[PBEsol + Landauer transport] Ta solutes at the coherent Σ3 (112) twin, tilt axis [1-10], in bcc W, substituting for W, 8.13 solute atoms per nm² (remark: the same calculation in r2SCAN missed its lab check on pure metals' clean boundaries; the solute hardly binds there; the solute's site lies off the boundary plane; may not be converged): excess specific resistance relative to the clean boundary = 0.228 fΩ m², Sharvin-corrected specific resistance = 1.19 fΩ m², electron reflection coefficient R (mean) = 52.3 %, specific Landauer conductance (per unit area) = 0.4392 ×10¹⁵ S/m²
[r2SCAN + Landauer transport] CsCl-type NiAl bicrystal with P-for-Al substitution at its Σ5 (210)[001] symmetric tilt boundary, 2.73 solute atoms per nm² (remark: this method missed its lab check on pure metals' clean boundaries; may not be converged): excess specific resistance relative to the clean boundary = 0.030 fΩ m², Sharvin-corrected specific resistance = 0.847 fΩ m², electron reflection coefficient R (mean) = 46.3 %, specific Landauer conductance (per unit area) = 0.5463 ×10¹⁵ S/m²
[PBEsol + SOC + Landauer transport] N at the grain boundary of a Σ5 (001) twist bicrystal of fcc Ir, interstitial, 2.71 solute atoms per nm² (remark: the same calculation in r2SCAN missed its lab check on pure metals' clean boundaries; may not be converged): excess specific resistance relative to the clean boundary = -0.025 fΩ m², Sharvin-corrected specific resistance = 0.587 fΩ m², electron reflection coefficient R (mean) = 53.0 %, specific Landauer conductance (per unit area) = 0.9035 ×10¹⁵ S/m²
[LAK + Landauer transport] Cl at the Σ27 (115)[1-10] symmetric tilt grain boundary in fcc Cu, substituting for Cu, 1.0 solute atoms per nm² (remark: the same calculation in r2SCAN missed its lab check on pure metals' clean boundaries; may depend on the cell's size; the solute changed the boundary's structure; may not be converged; the boundary changed form in its last relaxation): excess specific resistance relative to the clean boundary = 0.135 fΩ m², Sharvin-corrected specific resistance = 0.259 fΩ m², electron reflection coefficient R (mean) = 22.6 %, specific Landauer conductance (per unit area) = 0.8719 ×10¹⁵ S/m²